DFT results

r2SCAN meta-GGA run on a Si vacancy near the interface of SiO2 on the polar faces of 4H-SiC, 6.4 Å into the 4H-SiC from interface 2, the C face, (000-1), of 4H-SiC against SiO2, at a site bonded to 4 C (remark: one site in one model; the same calculation in HSE06 missed its lab check) finished: Fermi level above the 4H-SiC VBM at which charge states -1 and -2 have equal formation energy = 2.00 eV, Fermi level above the 4H-SiC VBM at which charge states -2 and -3 have equal formation energy = 2.35 eV